Calculated properties

With PET-MAD-S 1.6 (machine-learned potential), we obtain for LaCoPoO$_{6}$ (No. 149) a V/N of 14 Å³/atom.
Calculations on TiHfCN (No. 99) with MACE-MPA-0 (machine-learned potential) yield a V/N of 11 Å³/atom.
With evGW@r2SCAN, we obtain for Ba5Se4Te (Immm) a calculated E$_{gap}$ of 3.3 eV.
Calculations on GaAl$_{5}$P$_{3}$As$_{3}$ (No. 25) with DFT-PBEsol yield a compression modulus of 79 GPa.
Calculations on AlBAsSb (Pmm2) (+4.5% uniaxial strain along [001], other dimensions held) with BEEF-vdW yield a density of states N(E) averaged over approximately E$_{F}$ ± 0.2 eV of 0.090 states/eV per atom, a strain energy per atom of 18.40 meV per atom and a tension-positive uniaxial stress of 5.947 GPa.
Calculations on MgHg$_{3}$Zn$_{2}$S$_{2}$Se$_{4}$ (No. 1) with DFT-HSE06 yield a V/N of 25 Å³/atom.
With r2SCAN+SOC, we obtain for Ta2Nb7 (C2/m) (-2% biaxial strain in the (100) plane) a calculated E$_{gap}$ of 0.0 eV.
Calculations on Cs$_{4}$ZnSb$_{2}$ (No. 166) with DFT-PBEsol (remark: doubtful) yield an average high-frequency dielectric constant of 5.413 and a directionally averaged long-wavelength refractive index of 2.327.
With DFT-r2SCAN, we obtain for Pt$_{2}$Pb$_{3}$Se$_{2}$Te$_{3}$ (No. 160) a ρ$_{calc}$ of 9.695 g cm⁻³, a nearest-neighbor distance averaged over all atoms of 2.889 Å, a unit cell dimension a of 4.206 Å, a lattice parameter c of 52.07 Å and an average nearest-neighbor distance at the 6-coordinate Pt site of 2.781 Å.
With DFT-r2SCAN, we obtain for pyrite-type PtP2 (Pa-3) (remark: without LO-TO splitting) a highest-frequency Γ mode without LO–TO splitting of 506 cm⁻¹.
With DFT-PBEsol, we obtain for In$_{2}$SnSe (No. 122) a c$_{44}$ of 21.48 GPa, a Poisson's ratio (Hill) of 0.325, a polycrystalline P-wave velocity of 3.333 km s⁻¹, a transverse elastic wave velocity in the polycrystal of 1.696 km s⁻¹ and an elastic-constant Debye temperature T$_{D}$ of 177.2 K.
With DFT-PBEsol, we obtain for CaGaAlS$_{4}$ (No. 125) (fixed SrGaAlS$_{4}$ cell) a lowest zone-center optical phonon frequency (negative if imaginary) of 69.83 cm⁻¹.
With MACE-MPA-0+D3(BJ) (machine-learned potential), we obtain for InSbSe$_{3}$ (No. 36) (uniaxial ε_[100] = +3%, ε$_{⊥}$ = 0) a lowest zone-center optical phonon frequency (negative if imaginary) of 23.16 cm⁻¹.
With HISS, we obtain for Na$_{2}$SnGeI$_{6}$ (No. 146) (remark: doubtful: this method may have relaxed the cell to another structure than the given one) a V/N of 41 Å³/atom.
Calculations on NaSnAs (No. 156) with DFT-PBEsol (remark: doubtful) yield an average high-frequency dielectric constant of 12.91, a lattice thermal conductivity at 300 K, averaged over x, y and z of 2.044 W m⁻¹ K⁻¹, an in-plane (⊥ c) lattice thermal conductivity at 300 K of 2.529 W m⁻¹ K⁻¹, a κ$_{L}$ along the c axis at 300 K of 1.074 W m⁻¹ K⁻¹, an average κ$_{L}$ at 300 K (isotopically pure) of 2.071 W m⁻¹ K⁻¹ and a directionally averaged long-wavelength refractive index of 3.593.
With DFT-r2SCAN, we obtain for InTaO4 (C2/m) (+1.5% uniaxial strain along [010]) a static dielectric constant of 17.
Calculations on BaSrSb$_{2}$O$_{4}$Cl$_{2}$ (No. 38) with GAM yield a polycrystalline P-wave velocity of 3.687 km s⁻¹, a transverse elastic wave velocity in the polycrystal of 1.903 km s⁻¹ and an elastic-constant Debye temperature T$_{D}$ of 229.1 K.
With DFT-r2SCAN, we obtain for In4BAs4Sb (R3m) (remark: without LO-TO splitting) a highest-frequency Γ mode without LO–TO splitting of 586 cm⁻¹.
Calculations on Y$_{3}$HfN$_{4}$ (No. 65) with DFT-PBEsol (remark: without LO-TO splitting) yield a highest-frequency Γ mode without LO–TO splitting of 590 cm⁻¹.
With DFT-r2SCAN, we obtain for K$_{3}$Al$_{2}$GaSb$_{3}$H$_{3}$ (No. 8) a largest normal-mode wavenumber at the simulation cell's Brillouin-zone center of 1603 cm⁻¹ and a formation energy referenced to the R3m phases of KAlSbH and KGaSbH of 1.595 meV per atom.
With SevenNet-l3i5 (machine-learned potential), we obtain for CdMg$_{2}$SeTe$_{2}$ (No. 21) (fixed CdMg$_{2}$STe$_{2}$ cell) (remark: without LO-TO splitting) a highest-frequency Γ mode without LO–TO splitting of 283 cm⁻¹.
Calculations on Fe$_{6}$SnPb$_{5}$ (No. 44) with SevenNet-l3i5 (machine-learned potential) yield a ΔH$_{f}$ of 0.3 eV per atom.
With PET-OMat-S (machine-learned potential), we obtain for ZnAu$_{2}$Al (No. 123) (remark: doubtful: it relaxed to a cell whose proportions differ from the given one's by over 8%) a c$_{44}$ of 22.88 GPa and a Poisson's ratio (Hill) of 0.458.
Calculations on TaV2Si6 (C222) (on the lattice of TaNb2Si6) with DFT-PBEsol yield a density of states N(E) averaged over approximately E$_{F}$ ± 0.2 eV of 0.523 states/eV per atom.
With LAK, we obtain for HgGaS$_{2}$ (No. 140) a density of states N(E) averaged over approximately E$_{F}$ ± 0.2 eV of 0.279 states/eV per atom.
With SCAN, we obtain for ordered PbS$_{0.2}$Se$_{0.8}$ (No. 139) a ΔH$_{f}$ of -0.6 eV per atom.
Calculations on B20 manganese silicide (No. 198) with DFT (LDA) yield a calculated E$_{gap}$ of 0.0 eV. Measurements on it find a band gap of 0 eV (a metal, no gap).
Calculations on ReAlB$_{4}$ (No. 191) with rev-vdW-DF2 yield a density of states N(E) averaged over approximately E$_{F}$ ± 0.2 eV of 0.336 states/eV per atom.
Calculations on ordered AlP$_{0.75}$As$_{0.25}$ (No. 25) with DFT-HSE06 yield a ΔH$_{f}$ of -0.7 eV per atom.
Calculations on CoSnO$_{3}$ (cobalt metastannate) (No. 148) with PBEsol+SOC yield a net magnetization of 0.6 μB per atom.
With DFT-r2SCAN, we obtain for ordered Si$_{0.5}$Ge$_{0.5}$ (No. 44) a lowest zone-center optical phonon frequency (negative if imaginary) of 109.8 cm⁻¹, a lattice thermal conductivity at 300 K, averaged over x, y and z of 57.82 W m⁻¹ K⁻¹ and an average κ$_{L}$ at 300 K (isotopically pure) of 66.65 W m⁻¹ K⁻¹.
Calculations on MgCd$_{3}$Te$_{3}$S (No. 8) with DFT-HSE06 yield a calculated E$_{gap}$ of 1.9 eV.